Computed values

Crystal; Space group; Theory; Remark; Mean electron mass [m_e]
YSc2Cu3O6; C2/m, no. 12; HLE17; doubtful; 1.17
Ba2Bi2O2Te3; C2/m, no. 12; DFT (PBEsol); doubtful; 0.24